Calculated properties

crystal & case & functional & remark & energy relative to 0.5 perovskite SrTiO3 + 0.5 perovskite BaZrO3 [meV per formula unit] \\
\hline
perovskite-type SrTiO3/BaZrO3 superlattice with (110) interfaces & alternating layers 1 and 1 cation planes thick, mechanically free & PBEsol & not checked against measurements & 134.5 \\